## orthorhombic Sn2SiN4 (Imma)
PET-OMAD-S+D3(BJ) (machine-learned potential) results
bulk modulus B: 213 GPa

## triclinic Ca5Pd2 (P-1), Ca-site Zr (ZrCa) (4-fold site), 1 of 20 replaced
HSE results
ΔE_sub: 0.98 eV

## InGa4P4As (Imm2)
r²SCAN results
computed largest energy gap near the Fermi level: 1.514 eV
computed electronic gap between occupied and empty levels: 1.514 eV

## monoclinic ordered Cs0.375Na0.625Te (Cm)
sX-LDA results
remark: doubtful: the cells may differ in a second way, such as a distortion that only some of them made, so their differences needn't come from the stated change
computed electronic band gap: 0.83 eV

## tetragonal NbRuCoAl (P4mm), neutral antisite Co on the Ru sublattice (CoRu) (next to 4 Al, 1 Co, 4 Nb and 5 Ru), simulation box of 48 atoms
r²SCAN+rVV10 results
remark: not the ground state
N(E) within ~0.4 eV of E_F: 0.475 states/eV per atom
DOS spin polarization near E_F: 38.06 %
total spin magnetic moment of the cell: 15.14 μB
maximum local spin moment: 1.712 μB

## L12 TiPt3, Ti-site Y (YTi), 1 of 8 replaced
WC results
N(E) within ~0.4 eV of E_F: 0.536 states/eV per atom

## tetragonal KCu4S3 (P4/mmm)
r²SCAN+D3(BJ) results
N(E) within ~0.4 eV of E_F: 0.484 states/eV per atom

## Rb3NaRu2O8 (P-3m1), neutral Rb interstitial, 28-atom cell, from the pure elements
LDA results
remark: doubtful: it includes the strain energy of another functional's geometry
formation energy E_f: 0.82 eV

## TeSe2, Te-site Ga (GaTe) in a sheet, 1 of 16 replaced
GGA-PBEsol results
ΔE_sub: -0.66 eV

## rhombohedral Pt3Te8 (R-3), neutral Pt monovacancy (VPt), supercell of 33 atoms, under tellurium-rich conditions
HSE results
remark: doubtful: it includes the strain energy of another functional's geometry
formation energy E_f: 0.35 eV

## tetragonal GdCu2Ge2 (100) (I4/mmm), t_film = 8.1 Å
HSE03 results
computed electronic band gap: 0.00 eV

## cubic MgTaRuIr (F-43m)
GGA-PBEsol results
volume: 15.0 Å3/atom

## tetragonal Sr10Bi4O3 (I4/mmm), neutral antisite Bi on the Sr sublattice (BiSr) (site 2 of 4), simulation box of 34 atoms
GGA-PBEsol results
remark: doubtful
N(E) within ~0.4 eV of E_F: 0.296 states/eV per atom

## cubic MgSc2In (Fm-3m), neutral antisite Mg on the Sc sublattice (MgSc), simulation box of 32 atoms
optB86b-vdW results
N(E) within ~0.4 eV of E_F: 0.788 states/eV per atom

## monoclinic PtNi3 (010) (C2/m), t_film = 5.2 Å
r²SCAN results
net spin moment: 0.71 μ_B/atom

## cubic W3Al (Pm-3n), Al-site Cd (CdAl), 1 of 8 replaced
r²SCAN results
N(E) within ~0.4 eV of E_F: 0.358 states/eV per atom

## monoclinic Ti5O2 (001) (C2/c), t_film = 13.4 Å
r²SCAN+rVV10 results
N(E) within ~0.2 eV of E_F: 0.679 states/eV per atom

## monoclinic YSc2In3N6 (Cm), neutral Sc monovacancy (VSc) (site 1 of 2), simulation box of 24 atoms
WC results
total spin magnetic moment of the cell: 2.918 μB
maximum local spin moment: 0.390 μB

## Ta3GeSi5, (001) film, about 13 Å thick ({0001} on the underlying hexagonal axes), with Pt for the outermost Si
optB88-vdW results
computed electronic band gap: 0.00 eV

## monoclinic Ta4WTe10 (Cm), neutral Te monovacancy (VTe) (site 2 of 10), 45-atom supercell, referenced to the pure elements
rev-vdW-DF2 results
remark: doubtful: it includes the strain energy of another functional's geometry
formation energy E_f: 1.50 eV

## rhombohedral Sc3HfPd4 (11-20) (R-3m), t_film = 4.6 Å
HSE results
computed electronic band gap: 0.00 eV

## pilsenite (Bi4Te3)
PET-OMAD-S+D3(BJ) (machine-learned potential) results
ΔE_f: -0.17 eV atom⁻¹

## trigonal EuAl2Ge2 (P-3m1), neutral antisite Al on the Ge sublattice (AlGe), 30-atom supercell, referenced to the pure elements
MACE-MPA-0 (machine-learned potential) results
formation energy E_f: 1.04 eV

## SnSi5C3Ge3 (Pmm2), neutral C vacancy (site 3 of 3), 48-atom cell, from the pure elements
SG4 results
remark: doubtful: it includes the strain energy of another functional's geometry
formation energy E_f: 0.36 eV

## trigonal ordered Cs0.5Li2.5Bi (P3m1)
PET-MAD-S 1.6+D3(BJ) (machine-learned potential) results
Voigt–Reuss–Hill shear modulus: 11.96 GPa
polycrystalline Young's modulus (Hill): 29.18 GPa
C11: 49.22 GPa
C12: 8.97 GPa
C13: 0.78 GPa
C33: 39.30 GPa

## triclinic TaMoCo3Al7 (P1), Al-site Si (SiAl) (next to 10 Al, 1 Mo and 1 Ta), 1 of 21 replaced
optB88-vdW results
remark: doubtful: it includes the strain energy of another functional's geometry
ΔE_sub: 0.32 eV

## Lu2Ge2O7 (C2/m), neutral O vacancy (site 2 of 3), 33-atom cell
HSE results
computed largest energy gap near the Fermi level: 4.356 eV
computed electronic gap between occupied and empty levels: 4.356 eV

## hexagonal Co3Ag (P-6m2)
PBEsol+DMFT results
computed electronic band gap: 0.00 eV

## tetragonal NbMnPt14 (P4/mmm), neutral Pt monovacancy (VPt) (site 2 of 5), 32-atom supercell, referenced to the pure elements
r²SCAN+rVV10 results
remark: doubtful: it includes the strain energy of another functional's geometry
formation energy E_f: 1.17 eV

## monoclinic MnBiSe2I (C2/m), Bi-site Si (SiBi), dopant: Si, 16.7%
r²SCAN results
remark: not the ground state
total spin magnetic moment of the cell: 29 μB
maximum local spin moment: 4.581 μB

## trigonal Na3InCl6, Cl-site Br (BrCl), 1 of 24 replaced
r²SCAN results
ΔE_sub: 0.41 eV

## α-gallia (11-20) (R-3c), t_film = 10.0 Å
r²SCAN+rVV10 results
surface formation energy: 1.94 J m⁻²